First-principles data

Crystal & Symmetry & Case & Method & Result \\
\hline
Sc$_{2}$Cu$_{3}$Ga & R-3m & Cd atom occupying a Ga lattice site, 1 out of 4 & DFT-PBEsol & energy of substitution 1.23 eV \\
Pd3AgCu2 & P4/mmm & neutral H interstitial, 24-atom cell & DFT-PBEsol & DOS near E$_{F}$ (about ±0.4 eV) 0.894 states/eV per atom \\
Rh2In2Sn & P4/mbm & (100) surface, 7.1 Å film & HISS+SOC & calculated E$_{g}$ 0.00 eV \\
YRh2Ga2 & Cmme & In substituting for Ga (4-fold site), 1 in 12 & HSE03 & DOS near E$_{F}$ (about ±0.4 eV) 0.413 states/eV per atom \\